First-principles data

Q: What does hybrid DFT (HSE06) give for Gd2Sc2BI5 (C2/m, No. 12)?
A: The calculated minimum vertical gap between the valence and conduction bands is 0.41 eV and the calculated E_g (with SOC) is 0.29 eV.

Task: estimate the hybrid DFT (HSE06) result for Fr2NiPo2 (Immm, No. 71).
Answer: calculated minimum vertical gap between the valence and conduction bands 1.46 eV, calculated E_g (with SOC) 0.56 eV and calculated minimum direct band gap with spin-orbit coupling 0.83 eV

Q: What does DFT (r2SCAN) give for K2LiGaAs2 (Cmce, No. 64)?
A: The calculated minimum vertical gap between the valence and conduction bands is 1.34 eV.

Task: estimate the hybrid DFT (HSE06) result for RaCoOsO6 (P312, No. 149).
Answer: calculated minimum vertical gap between the valence and conduction bands 1.95 eV

Q: What does hybrid DFT (HSE06) give for RbPt(PO4)2 (P-3)?
A: The calculated minimum vertical gap between the valence and conduction bands is 0.33 eV.

Q: What does hybrid DFT (HSE06) give for C12H18CuN4O4 (P21, No. 4)?
A: The calculated minimum vertical gap between the valence and conduction bands is 3.41 eV.

Q: What does hybrid DFT (HSE06) give for Li2Pb3HfS6 (C2/m, No. 12)?
A: The calculated minimum vertical gap between the valence and conduction bands is 2.22 eV, the calculated E_g (with SOC) is 1.63 eV and the calculated minimum direct band gap with spin-orbit coupling is 1.85 eV.

Task: estimate the r2SCAN+rVV10 result for CuInZrTe3 (P21/m, No. 11).
Answer: calculated minimum vertical gap between the valence and conduction bands 0.26 eV and calculated E_g (with SOC) 0.00 eV

Task: estimate the hybrid DFT (HSE06) result for C6H7NO3 (P21/m).
Answer: calculated minimum vertical gap between the valence and conduction bands 4.45 eV and calculated E_g (with SOC) 4.23 eV

Task: estimate the hybrid DFT (HSE06) result for TlFeAlF6 (C2, No. 5).
Answer: calculated minimum vertical gap between the valence and conduction bands 4.01 eV and calculated E_g (with SOC) 3.84 eV

Q: What does hybrid DFT (HSE06) give for BaIn2Te2Se2 (Cccm, No. 66)?
A: The calculated minimum vertical gap between the valence and conduction bands is 2.45 eV, the calculated E_g (with SOC) is 2.14 eV and the calculated minimum direct band gap with spin-orbit coupling is 2.37 eV.

Q: What does hybrid DFT (HSE06) give for K2Fe(AsO4)2 (P-3, No. 147)?
A: The calculated minimum vertical gap between the valence and conduction bands is 1.67 eV.